Relaxed structures from a DFT study of Ge on Pt's site at the 1/2⟨110⟩ 60° dislocation in Pt (Fm-3m)

They can include metastable forms and reference structures, such as a clean host or a free molecule. Learned potentials proposed many of the starting structures, and made any amorphous part.

The defect in the dipole's cell (GePt629), relaxed in PBEsol with the first 423 atoms held:
630
Lattice="42.2779 0 -0.6929 1.1936 27.1104 0.6847 0 0 8.3149" pbc="T T T"
Pt 40.86 10.074 -0.264
Pt 42.398 12.442 -0.335
Pt 39.259 14.587 -0.259
Pt 14.929 1.365 -0.198
Pt 39.349 7.726 -0.17
Pt 36.134 9.88 -0.16
Pt 37.696 12.225 -0.211
Pt 41.211 3.319 -0.053
Pt 37.839 5.403 -0.083
Pt 34.557 14.402 -0.139
Pt 34.724 0.798 -0.013
Pt 39.685 1.034 0.012
Pt 36.293 3.096 -0.031
Pt 32.961 19.008 -0.016
Pt 28.44 18.987 0.079
Pt 30.981 21.285 0.077
Pt 6.497 8.136 0.16
Pt 23.827 19.183 0.162
Pt 19.104 19.406 0.208
Pt 25.807 21.382 0.175
Pt 20.867 21.591 0.25
Pt 27.601 23.53 0.167
Pt 3.283 10.302 0.276
Pt 32.673 23.462 0.268
Pt 22.611 23.738 0.27
Pt 1.832 7.935 0.397
Pt 3.902 3.552 0.641
Pt 0.425 5.613 0.55
Pt 34.325 25.638 0.584
Pt 2.385 1.282 0.67
Pt 5.384 5.79 0.67
Pt 7.409 1.505 0.841
Pt 36.349 21.351 0.757
Pt 37.831 23.591 0.782
Pt 42.799 23.824 0.782
Pt 39.347 25.862 0.753
Pt 41.306 21.53 0.872
Pt 39.896 19.208 1.022
Pt 40.049 12.33 1.115
Pt 41.607 14.702 1.062
Pt 38.444 16.842 1.143
Pt 12.444 1.446 1.191
Pt 9.064 3.68 1.159
Pt 41.734 7.829 1.162
Pt 38.498 9.97 1.181
Pt 35.341 12.139 1.224
Pt 36.91 14.479 1.191
Pt 14.135 3.605 1.255
Pt 40.266 5.507 1.277
Pt 10.762 5.854 1.346
Pt 36.963 7.631 1.253
Pt 13.284 8.148 1.343
Pt 33.757 16.672 1.294
Pt 35.228 19.006 1.259
Pt 37.2 0.908 1.405
Pt 42.171 1.156 1.377
Pt 38.747 3.204 1.353
Pt 8.763 8.133 1.436
Pt 30.706 18.963 1.42
Pt 2.049 26.11 1.411
Pt 7.009 26.345 1.436
Pt 10.299 10.499 1.458
Pt 11.866 12.784 1.473
Pt 13.451 15.044 1.499
Pt 8.742 15.061 1.545
Pt 15.062 17.283 1.539
Pt 10.327 17.362 1.539
Pt 26.149 19.072 1.509
Pt 7.154 19.589 1.536
Pt 28.346 21.308 1.51
Pt 3.893 21.74 1.505
Pt 8.726 21.892 1.52
Pt 30.121 23.47 1.534
Pt 5.439 24.047 1.453
Pt 5.625 10.413 1.583
Pt 7.17 12.741 1.56
Pt 4.032 14.919 1.631
Pt 5.595 17.263 1.58
Pt 21.477 19.298 1.577
Pt 2.381 19.417 1.591
Pt 16.719 19.502 1.596
Pt 11.931 19.631 1.558
Pt 33.658 21.317 1.557
Pt 23.322 21.483 1.603
Pt 13.566 21.857 1.617
Pt 25.098 23.625 1.606
Pt 10.327 24.161 1.561
Pt 4.186 8.041 1.68
Pt 0.937 10.184 1.742
Pt 2.468 12.557 1.679
Pt 0.869 17.07 1.684
Pt 18.426 21.693 1.653
Pt 20.14 23.853 1.695
Pt 15.229 24.049 1.711
Pt 11.971 26.372 1.709
Pt 16.908 26.219 1.792
Pt 2.878 5.714 1.933
Pt 1.406 3.435 2.005
Pt 35.275 23.471 2.022
Pt 4.893 1.414 2.082
Pt 36.84 25.73 2.113
Pt 41.839 25.987 2.124
Pt 6.46 3.672 2.175
Pt 40.326 23.708 2.189
Pt 42.273 19.314 2.337
Pt 38.853 21.428 2.261
Pt 42.398 12.442 2.437
Pt 40.791 16.959 2.449
Pt 9.943 1.492 2.474
Pt 40.859 10.074 2.507
Pt 39.259 14.587 2.513
Pt 37.541 19.102 2.509
Pt 14.929 1.365 2.573
Pt 8.079 5.824 2.644
Pt 39.349 7.726 2.602
Pt 36.134 9.88 2.612
Pt 37.696 12.225 2.561
Pt 34.557 14.402 2.632
Pt 36.102 16.73 2.608
Pt 36.293 3.096 2.741
Pt 41.211 3.319 2.719
Pt 11.615 3.668 2.662
Pt 37.839 5.403 2.688
Pt 13.394 5.828 2.683
Pt 34.724 0.798 2.759
Pt 39.685 1.034 2.783
Pt 11.017 8.177 2.773
Pt 12.629 10.482 2.798
Pt 14.214 12.732 2.826
Pt 32.961 19.008 2.756
Pt 30.98 21.285 2.848
Pt 2.986 23.939 2.84
Pt 4.534 26.236 2.789
Pt 6.497 8.136 2.932
Pt 7.97 10.47 2.898
Pt 9.519 12.784 2.899
Pt 15.803 14.967 2.87
Pt 11.096 15.078 2.904
Pt 17.423 17.193 2.923
Pt 7.96 17.331 2.938
Pt 12.695 17.344 2.923
Pt 28.44 18.987 2.851
Pt 23.827 19.183 2.934
Pt 4.767 19.512 2.939
Pt 9.541 19.634 2.925
Pt 25.807 21.382 2.947
Pt 1.466 21.637 2.916
Pt 6.312 21.83 2.886
Pt 11.142 21.902 2.95
Pt 27.601 23.53 2.939
Pt 7.883 24.131 2.87
Pt 9.486 26.403 2.935
Pt 3.283 10.302 3.048
Pt 4.817 12.664 3.001
Pt 6.387 15.004 2.968
Pt 3.231 17.173 3.01
Pt 19.104 19.406 2.98
Pt 14.325 19.58 2.967
Pt 20.867 21.591 3.021
Pt 15.994 21.783 3.035
Pt 32.672 23.462 3.04
Pt 22.611 23.738 3.042
Pt 12.779 24.121 3.044
Pt 1.679 14.814 3.077
Pt 17.681 23.958 3.103
Pt 1.832 7.935 3.169
Pt 14.443 26.308 3.173
Pt 0.425 5.613 3.322
Pt 2.385 1.282 3.441
Pt 3.902 3.552 3.412
Pt 5.385 5.79 3.442
Pt 34.325 25.638 3.356
Pt 36.348 21.351 3.529
Pt 39.347 25.862 3.524
Pt 7.409 1.505 3.613
Pt 41.306 21.53 3.643
Pt 37.831 23.591 3.554
Pt 42.799 23.824 3.553
Pt 41.607 14.702 3.833
Pt 39.896 19.208 3.794
Pt 9.064 3.68 3.931
Pt 41.734 7.829 3.933
Pt 40.049 12.33 3.886
Pt 38.444 16.842 3.915
Pt 12.444 1.446 3.963
Pt 14.135 3.605 4.027
Pt 40.266 5.507 4.048
Pt 36.963 7.631 4.025
Pt 38.498 9.97 3.953
Pt 35.341 12.139 3.996
Pt 36.91 14.479 3.962
Pt 35.228 19.006 4.031
Pt 42.171 1.156 4.149
Pt 38.747 3.204 4.125
Pt 10.763 5.854 4.118
Pt 13.284 8.148 4.114
Pt 33.757 16.672 4.065
Pt 37.2 0.908 4.177
Pt 8.763 8.133 4.208
Pt 10.299 10.499 4.23
Pt 11.866 12.784 4.245
Pt 30.706 18.963 4.192
Pt 5.439 24.047 4.225
Pt 2.049 26.11 4.182
Pt 7.009 26.345 4.208
Pt 7.17 12.741 4.331
Pt 13.451 15.044 4.271
Pt 8.742 15.061 4.316
Pt 15.062 17.283 4.311
Pt 10.327 17.362 4.311
Pt 26.149 19.072 4.281
Pt 21.477 19.298 4.349
Pt 7.153 19.589 4.308
Pt 11.931 19.631 4.33
Pt 28.345 21.308 4.282
Pt 33.657 21.317 4.329
Pt 3.893 21.74 4.277
Pt 8.726 21.892 4.292
Pt 30.12 23.47 4.306
Pt 10.327 24.161 4.332
Pt 5.625 10.413 4.355
Pt 2.468 12.557 4.45
Pt 4.032 14.919 4.403
Pt 5.595 17.263 4.352
Pt 2.381 19.417 4.362
Pt 16.719 19.502 4.367
Pt 23.322 21.483 4.375
Pt 18.426 21.693 4.425
Pt 13.566 21.857 4.389
Pt 25.097 23.625 4.377
Pt 4.186 8.041 4.452
Pt 0.937 10.184 4.514
Pt 0.869 17.07 4.456
Pt 20.14 23.853 4.467
Pt 15.229 24.049 4.482
Pt 11.971 26.372 4.48
Pt 16.908 26.219 4.564
Pt 2.878 5.714 4.705
Pt 1.406 3.435 4.777
Pt 35.275 23.471 4.794
Pt 4.894 1.414 4.854
Pt 6.46 3.672 4.947
Pt 36.84 25.729 4.884
Pt 41.839 25.987 4.895
Pt 38.853 21.428 5.033
Pt 40.325 23.708 4.96
Pt 42.273 19.314 5.109
Pt 9.943 1.492 5.246
Pt 42.398 12.442 5.208
Pt 40.791 16.959 5.22
Pt 14.929 1.365 5.345
Pt 40.859 10.074 5.279
Pt 37.696 12.225 5.332
Pt 39.259 14.587 5.284
Pt 37.541 19.102 5.281
Pt 11.615 3.668 5.433
Pt 8.079 5.824 5.416
Pt 39.349 7.726 5.373
Pt 36.134 9.88 5.384
Pt 34.557 14.402 5.404
Pt 36.102 16.73 5.38
Pt 34.724 0.798 5.53
Pt 36.293 3.096 5.513
Pt 41.211 3.319 5.491
Pt 37.839 5.403 5.46
Pt 13.394 5.828 5.455
Pt 11.017 8.177 5.545
Pt 32.961 19.008 5.528
Pt 39.685 1.034 5.555
Pt 12.629 10.482 5.569
Pt 14.214 12.732 5.597
Pt 15.803 14.967 5.641
Pt 28.44 18.987 5.622
Pt 30.98 21.285 5.62
Pt 2.986 23.939 5.612
Pt 7.883 24.131 5.642
Pt 4.534 26.236 5.56
Pt 6.497 8.136 5.703
Pt 7.97 10.47 5.67
Pt 9.519 12.784 5.67
Pt 6.387 15.004 5.739
Pt 11.096 15.078 5.675
Pt 17.423 17.193 5.695
Pt 7.96 17.331 5.71
Pt 12.695 17.344 5.695
Pt 23.827 19.183 5.705
Pt 4.767 19.512 5.711
Pt 9.541 19.634 5.697
Pt 14.325 19.58 5.739
Pt 25.806 21.382 5.718
Pt 1.465 21.637 5.688
Pt 6.312 21.83 5.658
Pt 11.142 21.902 5.722
Pt 27.6 23.529 5.711
Pt 9.486 26.403 5.706
Pt 3.283 10.302 5.819
Pt 4.817 12.664 5.772
Pt 1.679 14.814 5.848
Pt 3.231 17.173 5.782
Pt 19.104 19.406 5.751
Pt 20.867 21.591 5.793
Pt 15.994 21.783 5.807
Pt 32.672 23.462 5.812
Pt 22.61 23.738 5.813
Pt 12.779 24.121 5.815
Pt 1.832 7.935 5.94
Pt 17.68 23.958 5.875
Pt 14.443 26.308 5.944
Pt 0.425 5.613 6.093
Pt 34.325 25.638 6.127
Pt 2.385 1.282 6.213
Pt 3.902 3.552 6.184
Pt 5.385 5.79 6.213
Pt 36.348 21.351 6.3
Pt 37.831 23.591 6.326
Pt 42.799 23.824 6.325
Pt 39.347 25.862 6.296
Pt 7.409 1.505 6.384
Pt 41.306 21.53 6.415
Pt 41.607 14.702 6.605
Pt 39.896 19.208 6.565
Pt 12.444 1.446 6.735
Pt 9.064 3.68 6.702
Pt 41.734 7.829 6.705
Pt 38.498 9.97 6.725
Pt 40.049 12.33 6.658
Pt 36.91 14.479 6.734
Pt 38.444 16.842 6.686
Pt 14.135 3.605 6.798
Pt 40.266 5.507 6.82
Pt 36.963 7.631 6.797
Pt 35.341 12.139 6.768
Pt 33.757 16.672 6.837
Pt 35.228 19.006 6.802
Pt 37.2 0.908 6.948
Pt 42.171 1.156 6.921
Pt 38.747 3.204 6.897
Pt 10.762 5.854 6.889
Pt 13.284 8.148 6.886
Pt 8.763 8.133 6.98
Pt 10.299 10.499 7.002
Pt 11.866 12.784 7.017
Pt 13.451 15.044 7.042
Pt 30.706 18.962 6.963
Pt 3.893 21.74 7.048
Pt 5.439 24.047 6.996
Pt 2.049 26.11 6.954
Pt 7.009 26.345 6.979
Pt 5.625 10.413 7.126
Pt 7.17 12.741 7.103
Pt 8.742 15.061 7.088
Pt 5.595 17.263 7.123
Pt 15.062 17.283 7.083
Pt 10.327 17.362 7.083
Pt 26.149 19.072 7.053
Pt 21.477 19.298 7.12
Pt 2.381 19.417 7.134
Pt 16.719 19.502 7.139
Pt 7.153 19.589 7.08
Pt 11.931 19.631 7.101
Pt 28.345 21.308 7.054
Pt 33.657 21.317 7.101
Pt 23.322 21.483 7.147
Pt 8.726 21.892 7.063
Pt 30.12 23.47 7.078
Pt 25.097 23.625 7.149
Pt 10.327 24.161 7.104
Pt 4.186 8.041 7.224
Pt 2.468 12.557 7.222
Pt 4.032 14.919 7.174
Pt 0.869 17.07 7.227
Pt 18.426 21.693 7.196
Pt 13.566 21.857 7.16
Pt 20.14 23.853 7.239
Pt 0.937 10.184 7.286
Pt 15.229 24.049 7.254
Pt 16.908 26.219 7.336
Pt 11.971 26.372 7.252
Pt 1.406 3.435 7.549
Pt 2.878 5.714 7.477
Pt 4.893 1.414 7.625
Pt 35.275 23.471 7.566
Pt 6.46 3.672 7.718
Pt 40.325 23.708 7.732
Pt 36.84 25.729 7.656
Pt 41.839 25.987 7.667
Pt 38.853 21.428 7.804
Pt 42.273 19.314 7.88
Pt 9.943 1.492 8.018
Pt 40.791 16.959 7.992
Pt 37.541 19.102 8.053
Pt 11.615 3.668 8.205
Pt 8.079 5.824 8.187
Pt 13.393 5.828 8.227
Pt 36.102 16.73 8.152
Pt 11.017 8.177 8.317
Pt 12.629 10.482 8.341
Pt 4.533 26.236 8.332
Pt 7.97 10.47 8.442
Pt 14.214 12.732 8.369
Pt 9.519 12.784 8.442
Pt 15.803 14.967 8.413
Pt 11.096 15.078 8.447
Pt 6.312 21.83 8.429
Pt 2.986 23.939 8.384
Pt 7.883 24.131 8.414
Pt 4.817 12.664 8.544
Pt 6.387 15.004 8.511
Pt 17.423 17.193 8.467
Pt 7.96 17.331 8.482
Pt 12.695 17.344 8.467
Pt 4.767 19.512 8.483
Pt 9.541 19.634 8.468
Pt 14.325 19.58 8.511
Pt 1.465 21.637 8.46
Pt 11.142 21.902 8.493
Pt 9.485 26.403 8.478
Pt 1.679 14.814 8.62
Pt 3.231 17.173 8.554
Pt 15.994 21.783 8.578
Pt 17.68 23.958 8.647
Pt 12.779 24.121 8.587
Pt 14.443 26.308 8.716
Pt 24.828 0.914 -0.371
Pt 29.762 0.766 -0.286
Pt 19.887 1.141 -0.292
Pt 26.508 3.078 -0.299
Pt 28.157 5.286 -0.193
Pt 23.306 5.44 -0.235
Pt 31.403 2.981 -0.139
Pt 33.006 5.25 -0.095
Pt 29.801 7.508 -0.131
Pt 25.008 7.631 -0.145
Pt 34.578 7.553 -0.113
Pt 31.401 9.777 -0.113
Pt 26.666 9.853 -0.11
Pt 21.96 10.045 -0.096
Pt 28.276 12.092 -0.072
Pt 32.985 12.08 -0.122
Pt 23.576 12.272 -0.038
Pt 29.861 14.353 -0.05
Pt 25.168 14.493 0.016
Pt 31.428 16.641 -0.037
Pt 20.489 14.741 0.065
Pt 26.768 16.724 0.054
Pt 22.111 16.963 0.121
Pt 29.292 25.69 0.231
Pt 24.326 25.875 0.278
Pt 19.376 26.112 0.375
Pt 27.291 0.827 1.022
Pt 22.36 1.022 1.047
Pt 17.407 1.259 1.143
Pt 28.95 3.017 1.148
Pt 24.054 3.178 1.089
Pt 19.125 3.397 1.153
Pt 30.588 5.238 1.245
Pt 25.732 5.356 1.159
Pt 20.877 5.547 1.175
Pt 15.931 5.752 1.248
Pt 27.375 7.554 1.247
Pt 22.64 7.725 1.222
Pt 32.247 0.74 1.26
Pt 33.847 3.011 1.325
Pt 35.419 5.312 1.309
Pt 32.189 7.507 1.273
Pt 17.899 7.949 1.264
Pt 29.025 9.788 1.278
Pt 33.767 9.811 1.257
Pt 24.31 9.905 1.295
Pt 19.615 10.168 1.304
Pt 25.922 12.149 1.333
Pt 30.63 12.06 1.293
Pt 32.209 14.356 1.294
Pt 14.958 10.407 1.369
Pt 21.236 12.392 1.365
Pt 16.558 12.637 1.412
Pt 27.512 14.398 1.37
Pt 22.829 14.612 1.428
Pt 29.097 16.656 1.396
Pt 18.149 14.861 1.469
Pt 24.441 16.836 1.477
Pt 19.772 17.084 1.527
Pt 26.805 25.77 1.62
Pt 31.792 25.648 1.722
Pt 21.849 25.993 1.715
Pt 24.827 0.919 2.402
Pt 29.761 0.767 2.485
Pt 19.881 1.136 2.479
Pt 26.5 3.095 2.482
Pt 21.588 3.273 2.499
Pt 23.318 5.453 2.537
Pt 31.401 2.982 2.634
Pt 16.64 3.509 2.588
Pt 28.166 5.278 2.577
Pt 18.419 5.652 2.592
Pt 29.791 7.506 2.64
Ge 25.014 7.628 2.599
Pt 20.261 7.838 2.619
Pt 32.985 12.08 2.649
Pt 33.004 5.25 2.676
Pt 34.577 7.553 2.658
Pt 15.576 8.061 2.686
Pt 26.649 9.822 2.667
Pt 31.397 9.776 2.657
Pt 21.951 10.052 2.674
Pt 17.285 10.294 2.719
Pt 28.278 12.094 2.7
Pt 23.577 12.264 2.733
Pt 29.863 14.358 2.721
Pt 31.428 16.642 2.735
Pt 18.899 12.517 2.774
Pt 25.169 14.489 2.785
Pt 20.49 14.74 2.836
Pt 26.768 16.724 2.825
Pt 22.111 16.962 2.892
Pt 29.291 25.691 3.003
Pt 24.326 25.875 3.05
Pt 19.375 26.112 3.147
Pt 27.29 0.829 3.79
Pt 22.36 1.022 3.819
Pt 17.408 1.26 3.916
Pt 28.951 3.018 3.923
Pt 24.054 3.184 3.861
Pt 19.126 3.397 3.925
Pt 25.726 5.389 3.908
Pt 20.878 5.548 3.945
Pt 32.247 0.74 4.031
Pt 30.587 5.24 4.02
Pt 15.931 5.752 4.019
Pt 32.19 7.507 4.041
Pt 27.4 7.557 4.001
Pt 22.655 7.732 3.97
Pt 17.9 7.95 4.032
Pt 29.028 9.791 4.047
Pt 33.768 9.811 4.027
Pt 33.847 3.012 4.096
Pt 35.419 5.312 4.08
Pt 24.303 9.945 4.051
Pt 19.615 10.17 4.079
Pt 14.958 10.408 4.141
Pt 30.63 12.061 4.064
Pt 25.923 12.161 4.102
Pt 21.237 12.395 4.14
Pt 27.513 14.4 4.141
Pt 32.209 14.357 4.066
Pt 16.559 12.637 4.184
Pt 22.829 14.617 4.197
Pt 18.149 14.861 4.24
Pt 29.097 16.655 4.168
Pt 24.442 16.838 4.248
Pt 19.772 17.084 4.298
Pt 26.805 25.77 4.392
Pt 31.792 25.648 4.494
Pt 21.849 25.993 4.487
Pt 24.828 0.917 5.172
Pt 29.763 0.766 5.256
Pt 19.887 1.141 5.25
Pt 26.505 3.089 5.253
Pt 21.596 3.282 5.271
Pt 28.158 5.288 5.348
Pt 23.306 5.444 5.313
Pt 25.015 7.642 5.338
Pt 31.403 2.981 5.406
Pt 16.64 3.509 5.36
Pt 33.005 5.25 5.447
Pt 18.414 5.652 5.363
Pt 29.809 7.509 5.42
Pt 34.578 7.554 5.429
Pt 20.251 7.838 5.392
Pt 31.403 9.779 5.428
Pt 26.666 9.857 5.436
Pt 21.958 10.051 5.445
Pt 32.985 12.081 5.421
Pt 15.575 8.061 5.457
Pt 17.284 10.295 5.491
Pt 28.277 12.093 5.472
Pt 23.574 12.286 5.513
Pt 18.898 12.519 5.546
Pt 29.861 14.354 5.492
Pt 31.428 16.641 5.506
Pt 25.169 14.5 5.557
Pt 20.49 14.743 5.607
Pt 26.768 16.726 5.597
Pt 22.111 16.965 5.664
Pt 29.291 25.69 5.774
Pt 24.326 25.875 5.822
Pt 19.375 26.112 5.919
Pt 27.296 0.82 6.561
Pt 22.361 1.022 6.59
Pt 24.058 3.175 6.632
Pt 17.41 1.26 6.687
Pt 28.952 3.02 6.692
Pt 19.124 3.397 6.697
Pt 25.732 5.362 6.698
Pt 20.866 5.546 6.717
Pt 32.247 0.74 6.803
Pt 30.588 5.238 6.791
Pt 15.926 5.751 6.791
Pt 32.199 7.508 6.816
Pt 27.396 7.563 6.777
Pt 22.634 7.728 6.755
Pt 17.892 7.949 6.805
Pt 29.036 9.792 6.82
Pt 33.77 9.813 6.8
Pt 24.308 9.938 6.823
Pt 19.617 10.171 6.849
Pt 30.632 12.061 6.836
Pt 32.208 14.357 6.838
Pt 33.848 3.012 6.868
Pt 35.419 5.312 6.852
Pt 14.958 10.408 6.913
Pt 25.921 12.171 6.875
Pt 21.235 12.395 6.912
Pt 27.513 14.403 6.914
Pt 29.097 16.654 6.94
Pt 16.558 12.637 6.955
Pt 22.827 14.624 6.972
Pt 18.149 14.862 7.012
Pt 24.442 16.841 7.021
Pt 19.772 17.084 7.07
Pt 26.804 25.768 7.163
Pt 31.792 25.648 7.266
Pt 21.849 25.994 7.258
Pt 21.595 3.281 8.042
Pt 16.639 3.509 8.132
Pt 18.413 5.652 8.136
Pt 20.246 7.836 8.156
Pt 15.575 8.061 8.229
Pt 17.285 10.294 8.263
Pt 18.898 12.518 8.316

The defect in the perfect supercell (GePt242), relaxed in PBEsol with the first 39 atoms held:
243
Lattice="21.6026 0 1.3858 12.0015 20.3671 1.3858 0 0 8.3149" pbc="T T T"
Pt 7.201 6.789 1.386
Pt 8.801 9.052 1.386
Pt 8.001 4.526 2.772
Pt 9.601 6.789 2.772
Pt 6.401 9.052 2.772
Pt 11.201 9.052 2.772
Pt 25.603 9.052 2.772
Pt 17.602 11.315 2.772
Pt 22.403 11.315 2.772
Pt 19.202 13.578 2.772
Pt 20.803 15.841 2.772
Pt 7.201 6.789 4.157
Pt 8.801 9.052 4.157
Pt 20.002 11.315 4.157
Pt 21.603 13.578 4.157
Pt 8.001 4.526 5.543
Pt 9.601 6.789 5.543
Pt 6.401 9.052 5.543
Pt 11.201 9.052 5.543
Pt 25.603 9.052 5.543
Pt 17.602 11.315 5.543
Pt 22.403 11.315 5.543
Pt 19.202 13.578 5.543
Pt 20.803 15.841 5.543
Pt 7.201 6.789 6.929
Pt 8.801 9.052 6.929
Pt 20.002 11.315 6.929
Pt 21.603 13.578 6.929
Pt 8.001 4.526 8.315
Pt 9.601 6.789 8.315
Pt 6.401 9.052 8.315
Pt 11.201 9.052 8.315
Pt 25.603 9.052 8.315
Pt 17.602 11.315 8.315
Pt 22.403 11.315 8.315
Pt 19.202 13.578 8.315
Pt 20.803 15.841 8.315
Pt 20.002 11.315 9.701
Pt 21.603 13.578 9.701
Pt 2.405 -0.001 1.388
Pt 7.205 0.001 1.386
Pt 12.002 0.001 1.383
Pt 16.823 0.002 1.374
Pt 18.408 2.245 1.373
Pt 4 2.262 1.385
Pt 8.802 2.265 1.385
Pt 13.603 2.262 1.386
Pt 5.6 4.525 1.385
Pt 10.403 4.527 1.385
Pt 15.204 4.527 1.386
Pt 12.002 6.789 1.385
Pt 16.803 6.79 1.384
Pt 13.601 9.053 1.385
Pt 10.401 11.316 1.385
Pt 15.203 11.315 1.385
Pt 12.001 13.578 1.384
Pt 13.601 15.841 1.387
Pt 19.205 -0.001 2.741
Pt 4.812 0 2.771
Pt 9.601 0 2.771
Pt 14.396 0.001 2.775
Pt 1.602 2.26 2.771
Pt 6.403 2.265 2.772
Pt 11.202 2.264 2.771
Pt 16.009 2.259 2.767
Pt 20.804 2.265 2.772
Pt 3.2 4.525 2.771
Pt 12.803 4.526 2.771
Pt 17.601 4.532 2.773
Pt 22.403 4.526 2.771
Pt 4.8 6.788 2.772
Pt 14.401 6.79 2.77
Pt 19.202 6.789 2.77
Pt 24.003 6.789 2.771
Pt 16.002 9.055 2.771
Pt 20.803 9.051 2.771
Pt 8.001 11.317 2.771
Pt 12.802 11.313 2.771
Pt 27.204 11.315 2.772
Pt 9.602 13.579 2.771
Pt 14.402 13.578 2.771
Pt 24.003 13.579 2.772
Pt 28.805 13.581 2.771
Pt 11.204 15.835 2.775
Pt 16.001 15.842 2.772
Pt 25.607 15.844 2.771
Pt 30.407 15.851 2.769
Pt 12.796 18.108 2.77
Pt 17.605 18.105 2.771
Pt 22.405 18.104 2.771
Pt 27.214 18.11 2.769
Pt 32.003 18.121 2.761
Pt 2.407 0 4.151
Pt 7.202 0 4.158
Pt 11.991 0 4.157
Pt 16.812 -0.001 4.155
Pt 21.594 0.002 4.156
Pt 4 2.262 4.158
Pt 8.802 2.264 4.158
Pt 13.603 2.263 4.156
Pt 18.408 2.258 4.154
Pt 5.599 4.525 4.158
Pt 10.402 4.526 4.157
Pt 15.203 4.525 4.155
Pt 20 4.528 4.156
Pt 12.002 6.788 4.157
Pt 16.799 6.8 4.157
Pt 21.602 6.789 4.157
Pt 13.601 9.051 4.157
Pt 18.403 9.055 4.157
Pt 23.203 9.052 4.158
Pt 10.4 11.313 4.158
Pt 15.202 11.317 4.157
Pt 24.804 11.316 4.158
Pt 12.005 13.568 4.157
Pt 16.802 13.58 4.157
Pt 26.404 13.58 4.157
Pt 13.601 15.843 4.157
Pt 18.402 15.841 4.157
Pt 23.205 15.842 4.157
Pt 28.005 15.843 4.156
Pt 15.201 18.105 4.156
Pt 20.003 18.104 4.157
Pt 24.805 18.106 4.156
Pt 29.605 18.104 4.156
Pt 4.801 0 5.545
Pt 9.598 -0.001 5.543
Pt 14.397 0.001 5.537
Pt 1.59 2.258 5.543
Pt 6.399 2.263 5.543
Pt 11.2 2.263 5.543
Pt 16.008 2.26 5.541
Pt 20.802 2.264 5.541
Pt 3.197 4.524 5.543
Pt 12.803 4.525 5.542
Pt 17.599 4.534 5.537
Pt 22.401 4.525 5.542
Pt 4.801 6.789 5.543
Pt 14.402 6.79 5.543
Pt 19.202 6.789 5.543
Pt 24.002 6.788 5.544
Pt 16.001 9.054 5.543
Pt 20.803 9.051 5.543
Pt 8.001 11.316 5.543
Pt 12.802 11.313 5.543
Pt 27.204 11.316 5.543
Pt 9.602 13.578 5.543
Pt 14.402 13.578 5.544
Pt 24.004 13.579 5.543
Pt 28.804 13.579 5.543
Pt 11.204 15.835 5.538
Pt 16 15.842 5.542
Pt 25.604 15.843 5.543
Pt 30.407 15.839 5.542
Pt 12.796 18.109 5.544
Pt 17.602 18.104 5.543
Pt 22.401 18.102 5.543
Pt 27.202 18.108 5.541
Pt 31.999 18.11 5.543
Pt 19.2 0.001 5.574
Pt 2.392 -0.002 6.927
Pt 7.201 0 6.929
Pt 12.002 0 6.93
Pt 16.82 0.003 6.936
Pt 21.584 -0.002 6.936
Pt 18.403 2.248 6.935
Pt 3.994 2.26 6.929
Pt 8.8 2.264 6.929
Pt 13.601 2.262 6.926
Pt 5.598 4.525 6.929
Pt 10.402 4.526 6.929
Pt 15.203 4.527 6.925
Pt 20 4.517 6.929
Pt 12.002 6.788 6.929
Pt 16.802 6.79 6.93
Pt 21.602 6.787 6.929
Pt 13.6 9.053 6.929
Pt 18.403 9.051 6.929
Pt 23.203 9.053 6.929
Pt 10.401 11.316 6.93
Pt 15.203 11.314 6.929
Pt 24.803 11.316 6.929
Pt 12.001 13.577 6.93
Pt 16.801 13.579 6.929
Pt 26.404 13.579 6.929
Pt 13.6 15.841 6.927
Pt 18.401 15.841 6.929
Pt 23.204 15.842 6.929
Pt 28.004 15.842 6.928
Pt 15.201 18.106 6.926
Pt 20.002 18.102 6.929
Pt 24.804 18.106 6.929
Pt 29.603 18.103 6.924
Pt 4.8 0 8.313
Pt 9.601 0 8.315
Pt 14.411 0.002 8.314
Ge 19.203 0 8.313
Pt 20.784 2.238 8.313
Pt 1.592 2.258 8.313
Pt 6.4 2.263 8.315
Pt 11.202 2.263 8.315
Pt 15.999 2.266 8.312
Pt 3.199 4.524 8.314
Pt 12.805 4.525 8.314
Pt 17.603 4.519 8.313
Pt 22.404 4.529 8.314
Pt 4.802 6.789 8.315
Pt 14.402 6.789 8.314
Pt 19.203 6.783 8.314
Pt 24.005 6.793 8.315
Pt 16.001 9.052 8.315
Pt 20.803 9.05 8.315
Pt 8.001 11.317 8.315
Pt 12.802 11.315 8.315
Pt 27.203 11.314 8.315
Pt 9.601 13.585 8.314
Pt 14.402 13.578 8.315
Pt 24.002 13.579 8.315
Pt 28.804 13.581 8.315
Pt 11.201 15.849 8.313
Pt 15.999 15.843 8.314
Pt 25.606 15.844 8.315
Pt 30.405 15.851 8.314
Pt 12.806 18.102 8.314
Pt 17.602 18.104 8.314
Pt 22.405 18.105 8.315
Pt 27.213 18.11 8.314
Pt 32 18.121 8.323
Pt 21.584 -0.001 9.689
Pt 20.001 4.517 9.698
Pt 21.602 6.787 9.7
Pt 18.403 9.051 9.7
Pt 23.203 9.054 9.701
Pt 24.804 11.316 9.701
Pt 16.802 13.579 9.7
Pt 26.402 13.575 9.7
Pt 18.402 15.841 9.7
Pt 23.206 15.842 9.701
Pt 28.003 15.839 9.7
Pt 15.203 18.105 9.701
Pt 20.004 18.104 9.7
Pt 24.811 18.107 9.7
Pt 29.623 18.13 9.697
